Computed values

Within r2SCAN+D3(BJ), an antimony-for-sulfur substitution (Sb(S)) (site 2 of 4) in SnHf3S4Se4 (P3m1, No. 156) (1 of 12 replaced) is found to have a lattice parameter along the a axis of 3.714 Å, a cell parameter along the c axis of 23.96 Å, an average distance from the impurity site to the 3 nearest atoms of 2.883 Å and a relative change in mean atomic volume of -0.051 %.
A neutral antimony-site vacancy (V(Sb)) in ZnYSbO (P4/nmm, No. 129) (cell size N_atoms = 32) was studied in r²SCAN (remark: doubtful), where its net μ_spin per cell equals 0.480 μB and its maximum atom-resolved spin moment equals 0.047 μB.
A magnesium-for-titanium substitution (Mg(Ti)) in ramsdellite titanium dioxide (Pnma, No. 62) (1 of 8 replaced) was studied in HSE06, where its calculated widest band gap in the vicinity of the Fermi level equals 2.529 eV, its calculated electronic gap between occupied and empty levels equals 2.529 eV, its net μ_spin per cell equals 2 μB and its maximum atom-resolved spin moment equals 0.556 μB. Measurements on undoped TiO2 (phase not stated) find a band gap of 3.03 eV (0 K).
Within GGA-PBEsol, P substituting for Te (site 1 of 3) in VPd3Te8 (C2/m) (1 in 24) (remark: not the ground state) is found to have a mean density of states in a window of roughly ±0.4 eV centred on E_F of 0.576 states/eV per atom, a spin polarization near the Fermi level of 16.79 %, a net μ_spin per cell of 4.475 μB and a maximum atom-resolved spin moment of 1.552 μB.
the (1 1 0) La3Ba surface (P4/mmm, No. 123) (7.9-Å-thick slab) was studied in HSE06, where its calculated E_g equals 0.0 eV.
A vanadium-for-tantalum substitution in Ta2TiZrSi8 (C2, No. 5) (1 of 6 replaced) was studied in HSEsol, where its mean density of states in a window of roughly ±0.4 eV centred on E_F equals 0.332 states/eV per atom.
A neutral selenium-site vacancy (V(Se)) (next to 5 Pb and 1 Sn) in SnPb3Se4 (I4/mmm, No. 139) (cell size N_atoms = 32) was studied in HSE06, where its calculated electronic gap between occupied and empty levels equals 0.000 eV.
Within PBEsol+SOC, the (100) surface of LuMn2Ge2 (I4/mmm) (3.8 Å film) is found to have a mean density of states in a window of roughly ±0.2 eV centred on E_F of 0.688 states/eV per atom, a maximum atom-resolved spin moment of 2.788 μB and a magnitude of the largest atomic orbital magnetic moment of 0.008 μB.
the (0 0 1) AgYSrSe3 surface (P2_1/m, No. 11) (8.9-Å-thick slab) was studied in r²SCAN, where its electron affinity equals 3.4 eV.
Mg4Pt4Zn3In (P-43m) was studied in r2SCAN+D3(BJ)-ATM, where its calculated E_g equals 0.0 eV.
A neutral phosphorus-site vacancy (V(P)) in MgCaP (I4/mmm, No. 139) (cell size N_atoms = 30) was studied in rVV10, where its calculated electronic gap between occupied and empty levels equals 0.000 eV.
the (0 1 0) W2Ta3C5 surface (Immm, No. 71) (8.8-Å-thick slab) was studied in rev-vdW-DF2, where its work function Φ equals 4.3 eV.
PbMg2SiP4 (I-4, No. 82) was studied in HSE06, where its density equals 3.624 g/cm^3, its mean nearest-neighbor separation equals 2.367 Å, its lattice parameter along the a axis equals 5.812 Å, its cell parameter along the c axis equals 11.06 Å, its average distance between Si and its 4 nearest neighbours equals 2.250 Å and its average distance between Pb and its 4 nearest neighbours equals 2.594 Å.
Within MACE-MPA-0 (machine-learned potential), Cr4W (I4/m, No. 87) is found to have a modulus of rigidity (Hill average) of 106.6 GPa, a VRH Young's modulus of 281.3 GPa, an elastic modulus C11 of 418.1 GPa, an elastic modulus C12 of 193.5 GPa, an elastic modulus C13 of 158.5 GPa and an elastic modulus C33 of 473.5 GPa.
Within PBEsol+SOC, a (110) film of GdAl (about 8 Å thick) is found to have a work function Φ of 3.6 eV.
Al3NiPt2Zr2Hf (Amm2, No. 38) was studied in HSEsol, where its mean density of states in a window of roughly ±0.4 eV centred on E_F equals 0.252 states/eV per atom.